DFT results

When Al(CH3CH(CH2)CH3)(dmap) adsorbed on Al-terminated Ni2Al3(10-11) (dmap: 1-dimethylamino-2-propoxide) is calculated with rev-vdW-DF2, the shortest Al(adsorbate)–Al(surface) bond length is 2.55 Å, the minimum adsorbate–surface O–Al distance is 1.92 Å, the Al–C bond length in the adsorbate is 2.00 Å, the d_max(C-C) within the adsorbate is 1.54 Å, the Al–O bond length in the adsorbate is 1.89 Å and the C–O bond length in the adsorbate is 1.45 Å.